compound & functional & remark & activation barrier from the adsorbed reactant [eV] & energy of the transition state relative to the gas-phase reactant [eV] \\
\hline
reaction Ni(EtCp)2* → Ni(EtCp)* + (EtCp)* on Ni/Si-terminated NiSi(111) & rev-vdW-DF2 & this method missed its lab check; only an estimate, as no saddle converged & 0.76 & -1.39 \\